Within r²SCAN, NbMoB in P2₁/m is found to have a volume of 12.9 Å³ per atom. Within MS0, neutral interstitial hydrogen in In₈N₅P₃ in Pm (32-atom simulation cell) is found to have a density of states within about 0.4 eV of the Fermi level of 0.076 states/eV per atom. A silver-on-nickel substitution (4-fold site) in Y₂RuNi₃Si₄ in P-4m2 (substitution level 1/12) was studied in PET-OMat-S (machine-learned potential), where its substitution energy equals 1.38 eV. the (100) Zn₂VO₄ surface in C2/m (15.2 Å thick film) was studied in optB88-vdW, where its work function equals 4.65 eV. LaAu₃Ge in Cm was studied in PET-OMat-S (machine-learned potential), where its lowest optical phonon at the zone centre (negative if imaginary) equals 37.64 cm⁻¹. Within GGA-PBEsol, a neutral oxygen vacancy (site 3 of 4) in BaNpP₂O₈ in C2/c (48-atom supercell, referenced to the pure elements) is found to have a defect formation energy of 4.58 eV. Cs3Rb2AuSb2 in R-3m was studied in GGA-PBEsol, where its elastic Debye temperature equals 113.7 K. the (110) MgZnS₂ surface in I-42d (9.8 Å thick film) was studied in r²SCAN, where its ionization potential equals 6.48 eV. the (0001) rhombohedral europium oxide fluoride surface (12.8 Å thick film) was studied in r²SCAN, where its net moment equals 2.00 μB per atom. The neutral gold self-interstitial in MnAuO₃ in P2₁/m (30-atom simulation cell) was studied in r²SCAN (remark: not the ground state), where its largest shift of a host atom equals 1.450 Å. Po₆Bi₂As₄Se₃ in C2/m was studied in r²SCAN+D3(BJ), where its density equals 8.020 g/cm³, its mean distance to the nearest neighbour equals 2.870 Å, its lattice constant a equals 7.194 Å, its lattice constant b equals 12.44 Å, its lattice constant c equals 10.49 Å and its β of the conventional cell equals 102.9 °. Within r²SCAN, Au substituting for Ni in inverse spinel NiFe2O4 in Imma (1 in 4) is found to have a largest spin moment on one atom of 4.069 μB. Within r²SCAN+SOC, the (010) surface of Ti2TaMo6 in C2/m (6.6 Å film) is found to have a work function of 4.76 eV. Neutral interstitial boron in RuCoNiAl in I-4m2 (32-atom simulation cell) was studied in GGA-PBEsol, where its density of states within about 0.4 eV of the Fermi level equals 1.135 states/eV per atom, its spin polarisation near the Fermi level equals -21.13 %, its net spin moment of the cell equals 16.56 μB and its largest spin moment on one atom equals 1.294 μB. the (100) PbSn₄Se₅ surface in C2/m (6.1 Å thick film) was studied in LAK (remark: doubtful: the cells may differ in a second way, such as a distortion that only some of them made, so their differences needn't come from the stated change), where its electron affinity equals 3.93 eV. Within LDA, YAl₃O₆ in C2/c (remark: doubtful: it includes the strain energy of another functional's geometry) is found to have an energy of formation of -3.50 eV per atom.